DFT (PBEsol) gives Sn2S3Se in Imm2 (-1.2% uniaxial strain along [100]) a strain-induced change in total energy of 0.985 meV/atom and a σ (uniaxial, tension positive) of -0.956 GPa.
SevenNet-0 (machine-learned potential) predicts that CdSTe4 in No. 31 (remark: doubtful: it relaxed to a cell whose proportions differ from the given one's by over 8%) has an atomic volume of 34 Å3/atom.
DFT (PBEsol) predicts that TiSiC2 in No. 160 has a calculated minimum direct energy gap of 1.356 eV.
SevenNet-0 (machine-learned potential) predicts that NiAl2 in P-3m1 (+1% biaxial strain in the (0001) plane) (remark: without LO-TO splitting) has an ω_max(Γ) of 403 1/cm.
HSE06@PBE predicts that GeSi7 in No. 215 (+2% uniaxial strain parallel to [111]) has a calculated band-gap energy of 0.9 eV.
MACE-MPA-0 (machine-learned potential) predicts that Sr2ScNbO6 in P4/mmm has a Voigt–Reuss–Hill shear modulus of 84.20 GPa, a VRH-averaged elastic modulus E of 212.1 GPa, a second-order elastic constant C11 of 305.9 GPa, a second-order elastic constant C12 of 74.44 GPa, a second-order elastic constant C13 of 74.53 GPa and a second-order elastic constant C33 of 268.2 GPa.
r2SCAN0 predicts that W4S5Se3 in Pm (Pm order with 25% unlike pairs) has a calculated band-gap energy of 2.1 eV.
DFT (r2SCAN) predicts that SnGeSi2O8 in No. 35 (+1.6% (100) biaxial strain) has an effective mass of electrons of 0.31 m_e.